First-principles data

Calculations on WV3O8 (space group P2/m) (+1.2% [010]/[001] shear strain) with PBEsol yield a net moment of 0.34 μB/atom.

With r2SCAN, we obtain for Cr2GaN (space group R-3m) a net moment of 1.23 μB/atom.